Computed values

cubic boron monoarsenide, +3% (001) biaxial strain, out-of-plane dimension fixed by r²SCAN => conduction-band effective mass 0.30 m0
wurtzite ZnO [P63mc], -0.8% biaxial strain in the (0001) plane by PBE => theoretical energy band gap 0.73 eV; vs measured: unstrained ZnO (wurtzite, P63mc): band gap 3.2 eV
4H hexagonal metallic silver, pressurized to 7.5 GPa by PBEsol => mean density of states in a window of roughly ±0.2 eV centred on EF 0.266 states/eV per atom, ⟨vF⟩ 13.65 10⁵ m/s, ħω_p (directional average) 9.122 eV, free-carrier plasma energy in the ab plane 9.086 eV, Drude plasma frequency for light polarized along c 9.192 eV, ⟨ρλ⟩ (orientational average) 8.281 10⁻¹⁶ Ω m²; vs measured: Ag (Fm-3m) at ambient pressure: plasma energy 9.12 eV (Drude model), plasma energy 9 eV, plasma energy 8.88 eV (Drude fit to reflectance)
boron nitride [F-43m], +2% (110) biaxial strain by mBJ => conduction-band effective mass 0.40 m0
IrRhAl2 [P3m1] by PBEsol => C13 92.97 GPa, C33 392.2 GPa, C44 29.39 GPa, ħω_p (directional average) 5.861 eV, free-carrier plasma energy in the ab plane 6.720 eV, Drude plasma frequency for light polarized along c 3.569 eV
ordered MoAs0.5P0.5 [P-6m2] by LDA => atomic volume 14.7 A^3/atom
NaTl-type NaIn, +2.4% (001) biaxial strain, out-of-plane dimension fixed by MACE-MPA-0 (machine-learned potential) (remark: without LO-TO splitting) => highest Γ-point phonon frequency 151 cm^-1
rocksalt tantalum(IV) carbide [Fm-3m], pressurized to 8 GPa by r²SCAN (remark: without LO-TO splitting) => highest Γ-point phonon frequency 564 cm^-1